{"compound": "substrate-free film of 8 cation planes cleaved parallel to (111) from a rhombohedral HfO2 crystal (R3)", "system": "indexed on a 5.1 × 5.1 × 5.1 Å cell, bare, faces named by its polarization as cut", "method": "LDA on r2SCAN+rVV10 geometries", "remark": "not checked against measurements", "parent-crystal ΔE vs. bulk monoclinic (P21/c) [meV per cation]": 182.9}
{"compound": "slab model of the orthorhombic Pbcn ZrO2 (100) surface (free-standing, 5 cation layers)", "system": "indexed on a 5.0 × 5.6 × 5.2 Å cell, bare", "method": "HSE06 on r2SCAN+rVV10 geometries", "remark": "not checked against measurements", "parent-crystal ΔE vs. bulk monoclinic (P21/c) [meV per cation]": 112.1}